First-principles data

wurtzite AlN (P63mc), +0.75% biaxial strain in the (0001) plane | MEAM (force field) | strain energy per atom: 1.288 meV atom⁻¹ | mean in-plane normal stress in the tension-positive convention: 2.582 GPa
Y2CoAgBi2 (R3m), +1% biaxial strain in the (0001) plane | MACE-MPA-0 (machine-learned potential) | strain energy per atom: 1.561 meV atom⁻¹ | mean in-plane normal stress in the tension-positive convention: 0.980 GPa
SnSi7 (P-43m), +1% biaxial strain in the (001) plane, other dimensions held | MACE-MPA-0 (machine-learned potential) | strain energy per atom: 2.513 meV atom⁻¹ | mean in-plane normal stress in the tension-positive convention: 1.778 GPa
strontium lead titanium oxide (SrPbTi<sub>2</sub>O<sub>6</sub>) (P4/mmm), +0.75% biaxial strain in the (001) plane | PET-MAD-S 1.6 (machine-learned potential) | strain energy per atom: 1.442 meV atom⁻¹ | mean in-plane normal stress in the tension-positive convention: 2.527 GPa
zirconium niobium oxide (Zr<sub>2</sub>NbO<sub>6</sub>) (P-3m1), +3% biaxial strain in the (0001) plane, other dimensions held | DFT (PBE) (remark: doubtful) | strain energy per atom: 29.59 meV atom⁻¹
Li2TaNbO6 (C2), +0.5% biaxial strain in the (100) plane | SevenNet-l3i5 (machine-learned potential) | strain energy per atom: 0.231 meV atom⁻¹ | mean in-plane normal stress in the tension-positive convention: 0.583 GPa
LaYTa2O8 (P2), +2.4% biaxial strain in the (001) plane, other dimensions held | SevenNet-l3i5 (machine-learned potential) | strain energy per atom: 11.72 meV atom⁻¹ | mean in-plane normal stress in the tension-positive convention: 5.514 GPa
Mg2TiGeO6 (R3), -1.6% biaxial strain in the (10-10) plane | MACE-MPA-0 (machine-learned potential) | strain energy per atom: 4.918 meV atom⁻¹ | mean in-plane normal stress in the tension-positive convention: -4.849 GPa
ordered In<sub>0.75</sub>Ga<sub>0.25</sub>P<sub>0.25</sub>As<sub>0.75</sub> (Pmm2), -0.75% uniaxial strain along [100] | PET-OMat-S (machine-learned potential) | strain energy per atom: 0.356 meV atom⁻¹ | uniaxial tensile stress (negative in compression): -0.566 GPa
cobalt sulfide (Co<sub>3</sub>S<sub>4</sub>) (Fd-3m), -0.8% uniaxial strain along [001] | PET-MAD-S 1.6 (machine-learned potential) | strain energy per atom: 0.459 meV atom⁻¹ | uniaxial tensile stress (negative in compression): -1.388 GPa
magnesium telluride (MgTe) (P6<sub>3</sub>mc), +3% uniaxial strain along [11-20] | DFT (PBEsol) | strain energy per atom: 2.868 meV atom⁻¹ | uniaxial tensile stress (negative in compression): 0.912 GPa
wurtzite MgO (P6<sub>3</sub>mc), +3.38% shear strain between [1-100] and [11-20] | DFT (PBEsol) | strain energy per atom: 1.959 meV atom⁻¹ | shear stress component: 1.520 GPa
cubic SrTiO<sub>3</sub>, +1.5% uniaxial strain along [111] | DFT (PBE) (remark: doubtful: it includes the strain energy of another functional's geometry) | strain energy per atom: -4.139 meV atom⁻¹
Cd<sub>3</sub>Se<sub>2</sub>Te (P3m1), +2% biaxial strain in the (0001) plane | DFT (LDA) | strain energy per atom: 5.967 meV atom⁻¹ | mean in-plane normal stress in the tension-positive convention: 1.609 GPa
yttrium indium aluminum nitride (YInAlN<sub>3</sub>) (P3m1), -3% biaxial strain in the (0001) plane | DFT (PBEsol) | strain energy per atom: 30.29 meV atom⁻¹ | mean in-plane normal stress in the tension-positive convention: -14.21 GPa
Sc<sub>2</sub>Ge<sub>2</sub>Te<sub>5</sub> (P-3m1), -1.5% biaxial strain in the (0001) plane | rev-vdW-DF2 | strain energy per atom: 3.609 meV atom⁻¹ | mean in-plane normal stress in the tension-positive convention: -1.308 GPa
yttrium gallium aluminum oxide (YGaAl<sub>2</sub>O<sub>6</sub>) (R32), +1% biaxial strain in the (0001) plane | DFT (PBE) | strain energy per atom: 2.345 meV atom⁻¹ | mean in-plane normal stress in the tension-positive convention: 3.796 GPa
cesium lithium indium chloride (Cs<sub>2</sub>LiInCl<sub>6</sub>) (P4/mmm), +3.6% uniaxial strain along [110], other dimensions held | DFT (PBEsol) | strain energy per atom: 4.800 meV atom⁻¹ | uniaxial tensile stress (negative in compression): 1.569 GPa
hafnium titanium iridium silicide (Hf<sub>2</sub>Ti<sub>5</sub>IrSi<sub>8</sub>) (Pm), +3.6% biaxial strain in the (010) plane, other dimensions held | PET-OMat-S (machine-learned potential) | strain energy per atom: 38.72 meV atom⁻¹ | mean in-plane normal stress in the tension-positive convention: 10.22 GPa
Mg<sub>6</sub>SiSnGe (Imm2), +1.6% biaxial strain in the (010) plane | DFT (PBE) | strain energy per atom: 3.477 meV atom⁻¹ | mean in-plane normal stress in the tension-positive convention: 1.608 GPa
hafnium cobalt nickel silicide (Hf<sub>2</sub>CoNi<sub>3</sub>Si<sub>4</sub>) (C222), -1.5% biaxial strain in the (001) plane | SevenNet-0 (machine-learned potential) | strain energy per atom: 4.475 meV atom⁻¹ | mean in-plane normal stress in the tension-positive convention: -3.495 GPa
ordered Cd<sub>0.5</sub>Zn<sub>0.5</sub>S<sub>0.5</sub>Se<sub>0.5</sub> (P3m1), +1% biaxial strain in the (0001) plane | CHGNet 0.3.0 (machine-learned potential) | strain energy per atom: 1.162 meV atom⁻¹ | mean in-plane normal stress in the tension-positive convention: 0.739 GPa
intermetallic FeCo<sub>2</sub>Ga (Cmmm), +2% biaxial strain in the (001) plane | SevenNet-0 (machine-learned potential) | strain energy per atom: 2.281 meV atom⁻¹ | mean in-plane normal stress in the tension-positive convention: 1.562 GPa
InBiGaAlSb<sub>4</sub> (Aem2), -3% biaxial strain in the (100) plane | PET-OMat-S (machine-learned potential) | strain energy per atom: 7.961 meV atom⁻¹ | mean in-plane normal stress in the tension-positive convention: -1.054 GPa
LaIrP (I41md), -2.25% biaxial strain in the (110) plane, other dimensions held | PET-OMAD-S (machine-learned potential) | strain energy per atom: 20.42 meV atom⁻¹ | mean in-plane normal stress in the tension-positive convention: -7.703 GPa
strontium copper oxide (SrCu<sub>2</sub>O<sub>3</sub>) (Cmmm), -2% biaxial strain in the (001) plane | SevenNet-l3i5 (machine-learned potential) | strain energy per atom: 12.65 meV atom⁻¹ | mean in-plane normal stress in the tension-positive convention: -7.678 GPa
zinc titanium oxide (ZnTiO<sub>3</sub>) (Pna2<sub>1</sub>), +3% biaxial strain in the (001) plane, other dimensions held | rigid-ion Morse (force field) (remark: doubtful) | strain energy per atom: 16.34 meV atom⁻¹ | mean in-plane normal stress in the tension-positive convention: 7.419 GPa
Hf2ZrTi2N5 (I4/mmm), +1.5% biaxial strain in the (001) plane, other dimensions held | PET-OMat-S (machine-learned potential) | strain energy per atom: 9.445 meV atom⁻¹ | mean in-plane normal stress in the tension-positive convention: 8.694 GPa
intermetallic TiTaCo<sub>6</sub> (P4/mmm), +4.5% biaxial strain in the (100) plane, other dimensions held | EAM (force field) | strain energy per atom: 54.58 meV atom⁻¹ | mean in-plane normal stress in the tension-positive convention: 14.04 GPa
ordered RuGe<sub>0.5</sub>Si<sub>0.5</sub> (P2<sub>1</sub>), +0.8% uniaxial strain along [001] | DFT (PBEsol) | strain energy per atom: 0.434 meV atom⁻¹ | uniaxial tensile stress (negative in compression): 1.331 GPa
aluminum tantalum oxide (AlTaO<sub>4</sub>) (Cmmm), +5.4% shear strain between [100] and [001] | WC | strain energy per atom: 10.90 meV atom⁻¹ | shear stress component: 6.256 GPa
gallium aluminum antimonide (Ga<sub>2</sub>AlSb<sub>3</sub>) (P3m1), -1% biaxial strain in the (10-10) plane | DFT (PBEsol) | strain energy per atom: 2.056 meV atom⁻¹ | mean in-plane normal stress in the tension-positive convention: -1.154 GPa